First-principles data

CCSD(T)//ωB97X-D3(BJ) gives the gas-phase ion-pair formation e⁻ + Zr(MeCp)(OMe) → Zr(MeCp)⁺ + OCH3⁻ + e⁻ (remark: not checked against measurements) a thermochemical threshold energy at 0 K of 9.18 eV.

r2SCAN-D4//ωB97X-D3(BJ) gives the gas-phase dissociative ionization e⁻ + Nb(SiMe3)F4 → Nb(SiMe3)F3 + F⁺ + 2 e⁻ (remark: not checked against measurements) a thermochemical threshold energy at 0 K of 23.07 eV.

B2GP-PLYP-D3(BJ)//ωB97X-D3(BJ) predicts that the gas-phase dissociative ionization e⁻ + CoCp(C2Me2) → CoCp + MeC≡CMe⁺ + 2 e⁻ (C2Me2: 2-butyne) (remark: not checked against measurements; a ground state's spin is unsure; spin-contaminated) has a thermochemical threshold energy at 0 K of 10.96 eV.

ωB97M-V//ωB97X-D3(BJ) gives the gas-phase dissociative ionization e⁻ + LaCl2(OtBu) → LaCl(OtBu) + Cl⁺ + 2 e⁻ (remark: not checked against measurements) a thermochemical threshold energy at 0 K of 18.38 eV.

r2SCAN-D4//ωB97X-D3(BJ) predicts that the gas-phase dissociative ionization e⁻ + PtCl2(PMe3) → PtCl2⁺ + PMe3 + 2 e⁻ (remark: not checked against measurements) has a thermochemical threshold energy at 0 K of 13.39 eV.

r2SCAN-D4//ωB97X-D3(BJ) predicts that the gas-phase dissociative electron attachment e⁻ + MgCp2(OH2) → MgCp(OH2)⁻ (as loosely held pieces) + Cp (remark: not checked against measurements) has a thermochemical threshold energy at 0 K of 2.51 eV.

r2SCAN-D4//ωB97X-D3(BJ) gives the gas-phase dissociative ionization e⁻ + Zr(OMe)4(NHMe2) → Zr(OMe)4 + HNMe2⁺ + 2 e⁻ (remark: not checked against measurements) a thermochemical threshold energy at 0 K of 8.64 eV.

r2SCAN-D4//ωB97X-D3(BJ) gives the gas-phase dissociative ionization e⁻ + YCp2(SH) → YCp2⁺ + SH + 2 e⁻ (remark: not checked against measurements) a thermochemical threshold energy at 0 K of 8.99 eV.

CCSD(T)//ωB97X-D3(BJ) gives the gas-phase ion-pair formation e⁻ + SnCl3(SMe) → SnCl3⁻ + SMe⁺ (rearranged) + e⁻ (remark: not checked against measurements) a thermochemical threshold energy at 0 K of 6.56 eV.

PBE0-D3(BJ)//ωB97X-D3(BJ) gives the gas-phase dissociative electron attachment e⁻ + Cr(CO)4(PF3) → Cr(CO)3(PF3)⁻ + CO (remark: not checked against measurements) a thermochemical threshold energy at 0 K of -0.20 eV.

r2SCAN-D4//ωB97X-D3(BJ) gives ion-pair production in the gas phase (e + BCl2(NiPr2) → BCl(NiPr2)⁺ + Cl⁻ + e) (remark: not checked against measurements) a thermochemical threshold energy at 0 K of 7.31 eV.

r2SCAN-D4//ωB97X-D3(BJ) predicts that the gas-phase reaction e + YCl2(NiPr2) → YCl2 + NiPr2⁺ + 2e with rearrangement of the cation (remark: not checked against measurements) has a thermochemical threshold energy at 0 K of 8.48 eV.

PBE0-D3(BJ)//ωB97X-D3(BJ) predicts that the gas-phase dissociative electron attachment e⁻ + SbCl2(NEtMe) → SbCl2 + NEtMe⁻ (remark: not checked against measurements) has a thermochemical threshold energy at 0 K of 1.79 eV.

r2SCAN-D4//ωB97X-D3(BJ) gives the gas-phase ion-pair formation e⁻ + Cr(CO)4(SMe2) → Cr(CO)3(SMe2)⁻ + CO⁺ + e⁻ (remark: not checked against measurements; the double hybrid and the other functionals disagree) a thermochemical threshold energy at 0 K of 14.47 eV.

PBE0-D3(BJ)//ωB97X-D3(BJ) predicts that the gas-phase dissociative electron attachment e⁻ + W(CO)4(NMe3) → W(CO)4⁻ + NMe3 (remark: not checked against measurements) has a thermochemical threshold energy at 0 K of -0.30 eV.

r2SCAN-D4//ωB97X-D3(BJ) gives the gas-phase dissociative ionization e⁻ + Ti(OtBu)4 → Ti(OtBu)3⁺ + OtBu + 2 e⁻ (remark: not checked against measurements) a thermochemical threshold energy at 0 K of 10.23 eV.

CCSD(T)//ωB97X-D3(BJ) predicts that the gas-phase dissociative electron attachment e⁻ + Y(NHMe)3 → Y(NHMe)2⁻ + NHMe (remark: not checked against measurements) has a thermochemical threshold energy at 0 K of 2.90 eV.

CCSD(T)//ωB97X-D3(BJ) predicts that the gas-phase dissociative electron attachment e⁻ + SnCl3(OEt) → SnCl3 + OEt⁻ (remark: not checked against measurements) has a thermochemical threshold energy at 0 K of 1.59 eV.

PBE0-D3(BJ)//ωB97X-D3(BJ) gives the gas-phase ion-pair formation e⁻ + SiCl3(iPr-amd) → SiCl3⁻ + iPr-amd⁺ (rearranged) + e⁻ (iPr-amd: N,N'-diisopropylacetamidinato) (remark: not checked against measurements) a thermochemical threshold energy at 0 K of 6.92 eV.

ωB97M-V//ωB97X-D3(BJ) predicts that the gas-phase dissociative electron attachment e⁻ + V(SMe)4 → V(SMe)3⁻ (rearranged) + SMe (remark: not checked against measurements; far from the other functionals) has a thermochemical threshold energy at 0 K of 0.32 eV.

ωB97M-V//ωB97X-D3(BJ) predicts that the gas-phase dissociative ionization e⁻ + TeH(NHtBu) → TeH⁺ + NHtBu + 2 e⁻ (remark: not checked against measurements) has a thermochemical threshold energy at 0 K of 10.98 eV.

CCSD(T)//ωB97X-D3(BJ) predicts that the gas-phase dissociative ionization e⁻ + CuCl(PMe3) → CuCl + PMe3⁺ + 2 e⁻ (remark: not checked against measurements) has a thermochemical threshold energy at 0 K of 10.30 eV.

r2SCAN-D4//ωB97X-D3(BJ) gives dissociative ionization of gaseous Cr(CO)4(OH2) by electron impact to give Cr(CO)4 + H2O⁺ + 2 e⁻ (remark: not checked against measurements) a thermochemical threshold energy at 0 K of 13.45 eV.

CCSD(T)//ωB97X-D3(BJ) predicts that the gas-phase dissociative electron attachment e⁻ + MoCl4(OMe) → MoCl3(OMe) + Cl⁻ (remark: not checked against measurements; some of this molecule's thresholds have a large triples correction) has a thermochemical threshold energy at 0 K of -1.12 eV.

B2GP-PLYP-D3(BJ)//ωB97X-D3(BJ) predicts that the gas-phase ion-pair formation e⁻ + CoH(cod) → Co(cod)⁺ + H⁻ + e⁻ (cod: 1,5-cyclooctadiene) (remark: not checked against measurements; a ground state's spin is unsure; spin-contaminated; an electronic state is unsure) has a thermochemical threshold energy at 0 K of 6.66 eV.

PBE0-D3(BJ)//ωB97X-D3(BJ) predicts that the gas-phase dissociative ionization e⁻ + Si(NMe2)3(OH) → Si(NMe2)2(OH) + NMe2⁺ (rearranged) + 2 e⁻ (remark: not checked against measurements) has a thermochemical threshold energy at 0 K of 9.92 eV.

r2SCAN-D4//ωB97X-D3(BJ) predicts that the gas-phase dissociative electron attachment e⁻ + LaCp2(SH) → LaCp(SH)⁻ + Cp (remark: not checked against measurements) has a thermochemical threshold energy at 0 K of 3.37 eV.

B2GP-PLYP-D3(BJ)//ωB97X-D3(BJ) gives the gas-phase dissociative ionization e⁻ + P(NMe2) → P + NMe2⁺ (rearranged) + 2 e⁻ (remark: not checked against measurements) a thermochemical threshold energy at 0 K of 8.51 eV.

CCSD(T)//ωB97X-D3(BJ) predicts that the gas-phase dissociative electron attachment e⁻ + SeH(NEt2) → Se(NEt2) + H⁻ (remark: not checked against measurements) has a thermochemical threshold energy at 0 K of 2.01 eV.

PBE0-D3(BJ)//ωB97X-D3(BJ) predicts that the gas-phase ion-pair formation e⁻ + RuH(iPr-amd)(CO)2 → Ru(iPr-amd)(CO)2⁺ + H⁻ + e⁻ (iPr-amd: N,N'-diisopropylacetamidinato) (remark: not checked against measurements; a ground state's spin is unsure) has a thermochemical threshold energy at 0 K of 9.07 eV.

CCSD(T)//ωB97X-D3(BJ) predicts that the gas-phase DEA pathway of MgH(NiPr2) with MgH⁻ as the ionic fragment and NiPr2 as the neutral fragment (remark: not checked against measurements) has a thermochemical threshold energy at 0 K of 2.35 eV.

r2SCAN-D4//ωB97X-D3(BJ) predicts that the gas-phase ion-pair formation e⁻ + Ta(NMe2)2 → Ta(NMe2)⁻ + NMe2⁺ (rearranged) + e⁻ (remark: not checked against measurements) has a thermochemical threshold energy at 0 K of 9.47 eV.